Simulation summary

indium phosphate (InPO4) [Pnma, No. 62], carriers: electrons by HSE06 => electron mass in HSE06, in the lightest direction 0.41 mₑ, electron mass in HSE06, in the heaviest direction 0.43 mₑ, assured density-of-states mass of the electrons in HSE06 0.42 mₑ, complexity factor of the electrons in HSE06 1, assured complexity factor of the electrons in HSE06 1, least vertical distance from the electrons' band to the next, near its edge, in HSE06 1.76 eV
AsO5Sb [P212121, No. 19], carriers: electrons by HSE06 => electron mass in HSE06, in the lightest direction 0.39 mₑ, electron mass in HSE06, in the heaviest direction 0.46 mₑ, assured density-of-states mass of the electrons in HSE06 0.41 mₑ, complexity factor of the electrons in HSE06 1, assured complexity factor of the electrons in HSE06 1, least vertical distance from the electrons' band to the next, near its edge, in HSE06 1.81 eV
Be2CdMgS4 [Pc, No. 7], carriers: electrons by HSE06 => electron mass in HSE06, in the lightest direction 0.26 mₑ, electron mass in HSE06, in the heaviest direction 0.49 mₑ, assured density-of-states mass of the electrons in HSE06 0.33 mₑ, complexity factor of the electrons in HSE06 1, assured complexity factor of the electrons in HSE06 1, least vertical distance from the electrons' band to the next, near its edge, in HSE06 0.62 eV